Simulation summary

When a surface W atom (bonded to 10 W, and to 2 C and Ru of the adsorbate; level with the adsorbate-free surface's top heavy atom) beside intact adsorbed (2,4-dimethylpentadienyl)(ethylcyclopentadienyl)ruthenium on adsorbate-free W (110) facet (adsorbed at a surface density of 0.88 × 10¹⁴ per cm²) is calculated with r²SCAN+rVV10 (remark: partly dissociated, with a bond stretched by over 18%), the minimum bond distance r_min(W–W) is 2.67 Å, the longest W–W bond length is 3.20 Å, the closest W–C contact distance to the adsorbate is 2.20 Å, the d_max(W–C_ads) is 2.56 Å and the surface–adsorbate W–Ru bond length is 2.93 Å.